Computed values

## *MoO2Cl2 → *MoO2Cl + *Cl on Mo(321) predosed with hydrogen to 10.8 atoms nm⁻², slab cell with a surface area of 1.11 nm²
harmonic transition-state theory on RPBE//rev-vdW-DF2 results
remark: the layer rearranges into a higher form than its reference, and a lower one may exist; may be too fast, as any rise to the separated fragments isn't counted
log10 of the reaction probability per collision from the gas (300 °C, if the layer doesn't block it): 0.0

## reaction Ru(chd)(CO)3* → Ru(CO)3* + chd* on Ru(0001) precovered with 5.0 O per nm², 1.59 nm² cell, chd: 1,3-cyclohexadiene
harmonic transition-state theory on rev-vdW-DF2 results
remark: this method missed its lab check on clean surfaces' barriers; the path may rise further; any barrier to entering the layer is left out; only an estimate, as no saddle converged; may be too fast, as any rise to the separated fragments isn't counted
log10 of the reaction probability per collision from the gas (300 °C, if the layer doesn't block it): -5.2

## reaction Rh(acac)(cod)* → Rh(CH3C(O)CHC(CH2)O)(cod)* + H* on Rh(111) precovered with 1.3 acac per nm², 1.57 nm² cell, acac: acetylacetonate, cod: 1,5-cyclooctadiene
harmonic transition-state theory on rev-vdW-DF2 results
remark: this method missed its lab check on clean surfaces' barriers; any barrier to entering the layer is left out; may be too fast, as any rise to the separated fragments isn't counted
log10 of the reaction probability per collision from the gas (300 °C, if the layer doesn't block it): 0.0